DFT results

- CoPdZrSi₂ (space group F222, #22): PET-OMat-S (machine-learned potential) cell volume per atom 14.8 A^3/atom
- Tl₂MnSnTe₄ (space group I-42m, #121), (001) in-plane biaxial strain of +2%: evGW0@r2SCAN computed band gap Eg 1.23 eV